DFT results

- InGaZnO4 in a low-density amorphous state at 5.24 g/cm³, In atom (neighbours O at 2.08, 2.09, 2.10 and 2.33 Å; nearest metal Zn at 3.01 Å; 1.84 Å from the defect) with the most spin in its sphere at an O vacancy (charge +1; the missing O was bonded to 2 In and 2 Zn; nearest metals In at 1.8 Å, In at 2.1 Å, Zn at 2.2 Å, Zn at 2.3 Å and Ga at 3.4 Å): LAK on r2SCAN geometries (remark: not checked against measurements; a learned potential made the glass; the isotropic part lacks core polarization; this form is never the stable one in HSE06) a_iso(¹¹⁵In) 3300 MHz, principal hyperfine parameter A_ii of ¹¹⁵In (smallest in magnitude) 3194 MHz, principal ¹¹⁵In hyperfine coupling constant of intermediate magnitude 3197 MHz, ¹¹⁵In A-tensor principal value (largest by absolute value) 3510 MHz